Computed values

bare InP(110), surface P atom (bonded to In, and to 3 O of the adsorbate; 1.9 Å below the adsorbate-free surface's top heavy atom) beside reacted O3 (split into 3 × O (on In and P)), coverage 0.68 per nm² | r2SCAN ΔSCF on r2SCAN+rVV10 geometries (remark: its lab check passed, but had no case like this; other products may be lower) | P 2p3/2 core-level binding energy (CLBE, from the surface's pre-adsorption vacuum level, aligned to one measured peak): 136.80 eV | P 2p3/2 CLS relative to the substrate component: 3.47 eV | initial-state component of the P 2p3/2 binding energy shift with respect to the substrate line: 2.15 eV | screening component of the substrate-referenced phosphorus 2p3/2 binding-energy shift: 1.32 eV
hydroxylated (1̄11) face of monoclinic-phase HfO₂ bearing 2.3 terminal and 2.3 bridging OH groups per square nanometer, P atom (bonded to 3 O and C) of intact adsorbed BuPO3H2, areal coverage of 0.76 per square nanometer | r2SCAN ΔSCF on r2SCAN+rVV10 geometries (remark: its lab check passed, but had no case like this; at best metastable, as a reacted form is lower) | P 2p3/2 core-level binding energy (CLBE, from the surface's pre-adsorption vacuum level, aligned to one measured peak): 138.53 eV
gaseous trimethylphosphine (PMe3), P atom (bonded to 3 C), free molecule | RPBE ΔSCF on r2SCAN+rVV10 geometries | vacuum-referenced P 2p3/2 core-level binding energy calibrated against one experimental peak: 135.82 eV | shift in P 2p3/2 core ionisation energy relative to phosphorus attached to 3 H in PH₃ gas: -1.22 eV
pseudomorphic In0.5Ga0.5P on GaAs(001), mean line of the regular P atoms inside the In0.5Ga0.5P in a stack | HSE06 ΔSCF (remark: one small model of the interface; the alloy is an ordered stand-in) | P 2p3/2 XPS binding energy from the valence-band edge of GaAs, calibrated with one measured peak: 128.15 eV
bare Pnma-NiSi(010) (shortest cell edge along b), P atom (in PH2; bonded to 2 H, and to 2 Si of the surface) of reacted PH3 (split into PH2 (on Si) and H (on Si)), areal coverage of 0.89 per square nanometer | RPBE ΔSCF on r2SCAN+rVV10 geometries (remark: its lab check passed, but had no case like this; the thin slab distorts; the surface is metastable, as it has a lower form; other products may be lower) | phosphorus 2p3/2 electron binding energy below the Fermi level after calibration against a single experimental peak: 130.28 eV
a-SiO₂ (4.1 OH/nm²), P atom (in a molecule with no bond to the surface; bonded to 3 O and C) of intact adsorbed BuPO3H2, areal coverage of 0.69 per square nanometer | r2SCAN ΔSCF on r2SCAN+rVV10 geometries (remark: its lab check passed, but had no case like this; one small patch, and a learned potential made the glass; the surface is metastable, as it has a lower form) | P 2p3/2 core-level binding energy (CLBE, from the surface's pre-adsorption vacuum level, aligned to one measured peak): 139.42 eV
a-Al₂O₃ (7.2 OH/nm²), P atom (in Cl2P; bonded to 2 Cl, and to O of the surface) of reacted PCl3 (split into Cl2P (on O) and HCl (with H from the slab, with no bond to the surface)), areal coverage of 0.90 per square nanometer | r2SCAN ΔSCF on r2SCAN+rVV10 geometries (remark: its lab check passed, but had no case like this; one small patch, and a learned potential made the glass; the surface is metastable, as it has a lower form; other products may be lower) | P 2p3/2 core-level binding energy (CLBE, from the surface's pre-adsorption vacuum level, aligned to one measured peak): 138.03 eV